DFT results

Q: What does r²SCAN give for a normal As-As bond with an extra S atom near the Al2O3/In0.5Ga0.5As(001) interface with As termination (1.2 Å into the In0.5Ga0.5As from interface 1, the upper As-terminated (001) face of In0.5Ga0.5As against Al2O3) (remark: one site in one model; the passivant doesn't stay bonded at the defect; includes a wider rearrangement of the stack; the same calculation in HSE06 missed its lab check)?
A: The Fermi level position above the In0.5Ga0.5As VBM where the stable charge state changes between +1 and 0 is 0.01 eV.